Simulation summary

Y3ScO6 (R3, no. 146)
functional: DFT-PBE
remark: doubtful
harmonic average of the effective mass of holes over crystal directions: 1.602 m_0

B2 NiMn (Pm-3m, no. 221)
functional: DFT-PBE
near-Fermi-level density of states (DOS, window half-width ≈ 0.2 eV): 0.763 states/eV per atom
mean Fermi velocity ⟨vF⟩: 3.536 10⁵ m/s
degree of spin polarisation around EF: -58.21 %
largest local spin magnetic moment μ_spin: 3.472 μ_B